First-principles data

Cu2MgSnTe4 (space group I-42m) (temperature: 300, bands: hse06, doping: 19) was studied in Boltzmann transport at a constant relaxation time (r2SCAN's bands fitted to HSE06's, with spin-orbit coupling), where its Seebeck coefficient with 10¹⁹ holes per cm³ at 300 K from the bands alone equals 258 μV/K, its conductivity mass with 10¹⁹ holes per cm³ at 300 K equals 0.48 mₑ, its complexity factor with 10¹⁹ holes per cm³ at 300 K equals 1.8, its peak power factor with holes at 300 K for 10 fs equals 5.4 μW/(cm K²), its peak power factor with holes at 300 K for 10 fs along the best axis equals 5.7 μW/(cm K²) and its ratio of the best axis's peak power factor with holes at 300 K to the worst axis's at that doping equals 1.1.